Simulation summary

- VLuBa2O6 (space group Fm-3m, #225): GGA-PBEsol bulk modulus 156 GPa